compound & case & theory & remark & Bader charge on N in the ground state [e] & final-state Bader charge of N, including the core-hole charge [e] & extra electrons in the adsorbate's Bader volumes with the core hole relative to the ground state (overestimate of charge transfer) & difference between the highest and lowest initial-state N 1s shifts of like atoms [eV] \\
\hline
bare amorphous InGaZnO4 & N atom (in C10H30N5Ta; bonded to 2 C and Ta, and to Ga of the surface; one of 2 alike) of reacted Ta(NMe2)5 (split into C8H24N4Ta (on Ga and O) and C2H6N (on Ga)), coverage 0.86 per nm² & r2SCAN on r2SCAN+rVV10 geometries & one small patch, and a learned potential made the glass; other products may be lower & -1.26 & -1.19 & 0.24 & 0.11 \\